r2SCAN meta-GGA predicts that Hf3ZrC2Se2 in P3m1, trigonal has an interband ε_2 at 3 eV of 7.5 and an interband ε_2 at 5 eV of 9.2.
r2SCAN meta-GGA gives pyrite-type PtSb2 an interband ε_2 at 3 eV of 28 and an interband ε_2 at 5 eV of 8.1.
r2SCAN meta-GGA gives MgPd2Pt5 in I4/mmm, tetragonal an interband ε_2 at 0.5 eV of 150, an interband ε_2 at 0.75 eV of 84, an interband ε_2 at 1 eV of 57, an interband ε_2 at 1.25 eV of 46, an interband ε_2 at 1.5 eV of 39 and an interband ε_2 at 2 eV of 27.
r2SCAN meta-GGA predicts that Ca2Pd4Al3 in Cmce has an interband ε_2 at 0.5 eV of 113, an interband ε_2 at 0.75 eV of 68, an interband ε_2 at 1 eV of 36, an interband ε_2 at 1.25 eV of 26, an interband ε_2 at 1.5 eV of 19 and an interband ε_2 at 2 eV of 12.
r²SCAN+rVV10 predicts that La3RuBi in P63/mmc, hexagonal has an interband ε_2 at 0.5 eV of 50, an interband ε_2 at 0.75 eV of 28, an interband ε_2 at 1 eV of 16, an interband ε_2 at 1.25 eV of 20, an interband ε_2 at 1.5 eV of 19 and an interband ε_2 at 2 eV of 22.
r2SCAN meta-GGA predicts that Y7In in Fm-3m, cubic has an interband ε_2 at 3 eV of 8.2 and an interband ε_2 at 5 eV of 5.5.
r²SCAN+rVV10 predicts that La3SbAs2 in Immm, orthorhombic has an interband ε_2 at 0.5 eV of 9.1, an interband ε_2 at 0.75 eV of 10, an interband ε_2 at 1 eV of 9.9, an interband ε_2 at 1.25 eV of 9.5, an interband ε_2 at 1.5 eV of 9.6 and an interband ε_2 at 2 eV of 8.6.
r2SCAN meta-GGA gives Nb6VSn in Pm-3, cubic an interband ε_2 at 3 eV of 18 and an interband ε_2 at 5 eV of 10.
r2SCAN meta-GGA predicts that Hf2Ni2Sn in P4/mbm, tetragonal has an interband ε_2 at 0.5 eV of 20, an interband ε_2 at 0.75 eV of 32, an interband ε_2 at 1 eV of 38, an interband ε_2 at 1.25 eV of 39, an interband ε_2 at 1.5 eV of 25 and an interband ε_2 at 2 eV of 24.
r²SCAN+rVV10 predicts that Sr2PdBi3 in Pmm2, orthorhombic has an interband ε_2 at 0.5 eV of 7.5, an interband ε_2 at 0.75 eV of 17, an interband ε_2 at 1 eV of 25, an interband ε_2 at 1.25 eV of 24, an interband ε_2 at 1.5 eV of 25 and an interband ε_2 at 2 eV of 16.
r2SCAN meta-GGA predicts that SrIr2Al2 in P4/nmm has an interband ε_2 at 0.5 eV of 44, an interband ε_2 at 0.75 eV of 31, an interband ε_2 at 1 eV of 30, an interband ε_2 at 1.25 eV of 25, an interband ε_2 at 1.5 eV of 22 and an interband ε_2 at 2 eV of 24.
r2SCAN meta-GGA gives ScAu2Sn in Cmcm, orthorhombic an interband ε_2 at 0.5 eV of 43, an interband ε_2 at 0.75 eV of 31, an interband ε_2 at 1 eV of 36, an interband ε_2 at 1.25 eV of 34, an interband ε_2 at 1.5 eV of 37 and an interband ε_2 at 2 eV of 27.
r2SCAN meta-GGA predicts that Mg3ZrPt4 in Pmma, orthorhombic has an interband ε_2 at 3 eV of 12 and an interband ε_2 at 5 eV of 6.9.
r2SCAN meta-GGA gives Pd4Cu3As2 in P-3m1, trigonal an interband ε_2 at 3 eV of 11 and an interband ε_2 at 5 eV of 6.8.
r2SCAN meta-GGA gives TiPd12In3 in P4/mmm an interband ε_2 at 0.5 eV of 70, an interband ε_2 at 0.75 eV of 41, an interband ε_2 at 1 eV of 29, an interband ε_2 at 1.25 eV of 33, an interband ε_2 at 1.5 eV of 43 and an interband ε_2 at 2 eV of 30.
r2SCAN meta-GGA predicts that LaRhGa4 in Pmma, orthorhombic has an interband ε_2 at 3 eV of 15 and an interband ε_2 at 5 eV of 9.0.